DFT results

[r2SCAN with half a core hole] amorphous Ga-Zn oxide (Ga:Zn = 5:1), O atom (of a hydroxyl; neighbours Ga at 1.85 Å (which has 4 O), Zn at 2.01 Å (5 O); H at 0.966 Å; 0.97 Å from the defect) at interstitial H (charge +1; as a hydroxyl; nearest metals Ga at 2.5 Å, Zn at 2.6 Å, Ga at 2.8 Å, Ga at 3.4 Å and Zn at 3.5 Å), 1 eV broadening, energy scale calibrated to ZnO's measured peak (remark: not checked against measurements; a learned potential made the glass; includes a lasting rearrangement of the glass): σ_peak (O K-edge absorption, 1st of 4 peaks) = 1.27 Mb, O K-edge XAS intensity at the top of peak 2 of 4 (as a cross section) = 1.08 Mb, σ_peak (O K-edge XAS, peak 3 of 4) = 0.69 Mb, maximum cross-section of the 4th of 4 peaks in the O K-edge absorption spectrum = 0.59 Mb
[r2SCAN with half a core hole] amorphous In-Zn mixed oxide with a molar In-to-Zn ratio of 1:5, O atom (neighbours Zn at 1.90 Å (which has 3 O), Zn at 1.98 Å (4 O), Zn at 2.02 Å (4 O), In at 2.44 Å (6 O); 2.45 Å from the defect) at an O vacancy (charge +2; the missing O was bonded to 4 Zn; nearest metals Zn at 2.0 Å, Zn at 2.1 Å, Zn at 2.3 Å, Zn at 2.5 Å and Zn at 3.3 Å), 1 eV broadening, energy scale calibrated to ZnO's measured peak (remark: not checked against measurements; a learned potential made the glass; includes a lasting rearrangement of the glass): σ_peak (O K-edge absorption, 1st of 2 peaks) = 0.91 Mb, O K-edge XAS intensity at the top of peak 2 of 2 (as a cross section) = 1.12 Mb
[r2SCAN with a full core hole] low-density amorphous InGaZnO4 (4.75 g/cm³), O atom (neighbours Ga at 1.88 Å (which has 4 O), In at 2.04 Å (4 O), In at 2.19 Å (4 O); 3.09 Å from the defect) at an O vacancy (charge +2; the missing O was bonded to 1 In, 1 Ga and 1 Zn; nearest metals In at 2.4 Å, Zn at 2.5 Å, Ga at 3.0 Å, Ga at 3.4 Å and Zn at 3.8 Å), 1 eV broadening, energy scale calibrated to ZnO's measured peak (remark: not checked against measurements; a learned potential made the glass; includes a lasting rearrangement of the glass): σ_peak (O K-edge absorption, 1st of 2 peaks) = 0.95 Mb, O K-edge XAS intensity at the top of peak 2 of 2 (as a cross section) = 0.59 Mb
[r2SCAN with half a core hole] amorphous In-Zn mixed oxide with a molar In-to-Zn ratio of 2:1, O atom (of a hydroxyl; neighbours In at 2.21 Å (which has 6 O), In at 2.30 Å (5 O), In at 2.37 Å (6 O); H at 0.970 Å; 0.97 Å from the defect) at interstitial H (charge +1; as a hydroxyl; nearest metals In at 2.6 Å, In at 2.6 Å, In at 2.9 Å, In at 3.4 Å and In at 3.5 Å), 1 eV broadening, energy scale calibrated to ZnO's measured peak (remark: not checked against measurements; a learned potential made the glass): σ_peak (O K-edge absorption, 1st of 4 peaks) = 1.12 Mb, O K-edge XAS intensity at the top of peak 2 of 4 (as a cross section) = 1.04 Mb, σ_peak (O K-edge XAS, peak 3 of 4) = 0.65 Mb, maximum cross-section of the 4th of 4 peaks in the O K-edge absorption spectrum = 0.45 Mb
[r2SCAN with half a core hole] amorphous In-Zn oxide (In:Zn = 1:1), O atom (neighbours Zn at 1.86 Å (which has 4 O), Zn at 2.00 Å (4 O), Zn at 2.02 Å (5 O), In at 2.09 Å (5 O)), defect-free, quenched sample 6, 1 eV broadening, energy scale calibrated to ZnO's measured peak (remark: not checked against measurements; a learned potential made the glass): σ_peak (O K-edge absorption, 1st of 2 peaks) = 1.13 Mb, O K-edge XAS intensity at the top of peak 2 of 2 (as a cross section) = 1.04 Mb
[r2SCAN with half a core hole] amorphous In-Zn mixed oxide with a molar In-to-Zn ratio of 5:1, O atom (neighbours In at 2.11 Å (which has 5 O), In at 2.12 Å (6 O), In at 2.13 Å (4 O); 2.41 Å from the defect) at an O vacancy (charge +2; the missing O was bonded to 4 In; nearest metals In at 2.4 Å, In at 2.4 Å, In at 2.6 Å, In at 2.7 Å and In at 3.6 Å), 1 eV broadening, energy scale calibrated to ZnO's measured peak (remark: not checked against measurements; a learned potential made the glass): σ_peak (O K-edge absorption, 1st of 4 peaks) = 0.84 Mb, O K-edge XAS intensity at the top of peak 2 of 4 (as a cross section) = 0.95 Mb, σ_peak (O K-edge XAS, peak 3 of 4) = 0.58 Mb, maximum cross-section of the 4th of 4 peaks in the O K-edge absorption spectrum = 0.44 Mb
[r2SCAN with a full core hole] amorphous In-Ga mixed oxide with a molar In-to-Ga ratio of 1:5, O atom (neighbours Ga at 1.85 Å (which has 4 O), Ga at 1.85 Å (4 O), Ga at 1.97 Å (5 O); 2.5 Å from the defect) at an O vacancy (charge 0; the missing O was bonded to 3 Ga; nearest metals Ga at 1.5 Å, Ga at 2.0 Å, Ga at 2.1 Å, In at 3.5 Å and Ga at 3.7 Å), 1 eV broadening, energy scale calibrated to ZnO's measured peak (remark: not checked against measurements; a learned potential made the glass): σ_peak (O K-edge absorption, 1st of 4 peaks) = 1.09 Mb, O K-edge XAS intensity at the top of peak 2 of 4 (as a cross section) = 0.75 Mb, σ_peak (O K-edge XAS, peak 3 of 4) = 0.73 Mb, maximum cross-section of the 4th of 4 peaks in the O K-edge absorption spectrum = 0.82 Mb
[r2SCAN with half a core hole] a-In–Ga–Zn–O with cation ratio In:Ga:Zn = 2:3:1, O atom (neighbours Ga at 1.95 Å (which has 5 O), Zn at 1.99 Å (4 O), In at 2.13 Å (6 O); 3.48 Å from the defect) at an O vacancy (charge 0; the missing O was bonded to 1 In and 2 Ga; nearest metals In at 1.4 Å, Ga at 2.0 Å, Ga at 2.5 Å, Zn at 3.5 Å and Ga at 3.5 Å), 1 eV broadening, energy scale calibrated to ZnO's measured peak (remark: not checked against measurements; a learned potential made the glass): σ_peak (O K-edge absorption, 1st of 2 peaks) = 1.40 Mb, O K-edge XAS intensity at the top of peak 2 of 2 (as a cross section) = 0.67 Mb
[r2SCAN with half a core hole] a-In–Ga–Zn–O with cation ratio In:Ga:Zn = 3:2:1, O atom (neighbours Ga at 1.83 Å (which has 4 O), Ga at 1.88 Å (4 O), Ga at 1.92 Å (5 O); 2.4 Å from the defect) at an O vacancy (charge 0; the missing O was bonded to 2 In and 2 Ga; nearest metals In at 1.9 Å, Ga at 2.2 Å, In at 2.3 Å, Ga at 2.4 Å and In at 2.9 Å), 1 eV broadening, energy scale calibrated to ZnO's measured peak (remark: not checked against measurements; a learned potential made the glass): σ_peak (O K-edge absorption, 1st of 2 peaks) = 1.34 Mb, O K-edge XAS intensity at the top of peak 2 of 2 (as a cross section) = 0.69 Mb
[r2SCAN with half a core hole] amorphous In-Ga mixed oxide with a molar In-to-Ga ratio of 2:1, O atom (neighbours Ga at 2.00 Å (which has 5 O), In at 2.03 Å (5 O), In at 2.22 Å (6 O); 2.71 Å from the defect) at an O vacancy (charge 0; the missing O was bonded to 2 In and 1 Ga; nearest metals In at 1.7 Å, Ga at 1.9 Å, In at 2.4 Å, In at 3.4 Å and In at 3.4 Å), 1 eV broadening, energy scale calibrated to ZnO's measured peak (remark: not checked against measurements; a learned potential made the glass; it may ionize in a larger cell): σ_peak (O K-edge absorption, 1st of 3 peaks) = 0.83 Mb, O K-edge XAS intensity at the top of peak 2 of 3 (as a cross section) = 1.04 Mb, σ_peak (O K-edge XAS, peak 3 of 3) = 0.33 Mb
[LAK with a full core hole on r2SCAN geometries] amorphous In-Zn oxide (In:Zn = 1:2), O atom (neighbours Zn at 1.97 Å (which has 4 O), Zn at 1.99 Å (4 O), In at 2.11 Å (5 O), In at 2.23 Å (6 O)), defect-free, quenched sample 6, 1 eV broadening, energy scale calibrated to ZnO's measured peak (remark: not checked against measurements; a learned potential made the glass): σ_peak (O K-edge absorption, 1st of 4 peaks) = 0.90 Mb, O K-edge XAS intensity at the top of peak 2 of 4 (as a cross section) = 0.94 Mb, σ_peak (O K-edge XAS, peak 3 of 4) = 0.73 Mb, maximum cross-section of the 4th of 4 peaks in the O K-edge absorption spectrum = 0.45 Mb
[r2SCAN with half a core hole] amorphous In-Ga-Zn oxide (In:Ga:Zn = 1:3:2), O atom (neighbours Ga at 1.85 Å (which has 4 O), Zn at 2.07 Å (5 O), In at 2.09 Å (5 O); 2.43 Å from the defect) at an O vacancy (charge +2; the missing O was bonded to 1 In and 2 Ga; nearest metals Ga at 2.4 Å, In at 2.5 Å, Ga at 2.5 Å, Zn at 2.9 Å and Zn at 3.3 Å), 1 eV broadening, energy scale calibrated to ZnO's measured peak (remark: not checked against measurements; a learned potential made the glass): σ_peak (O K-edge absorption, 1st of 2 peaks) = 1.25 Mb, O K-edge XAS intensity at the top of peak 2 of 2 (as a cross section) = 0.82 Mb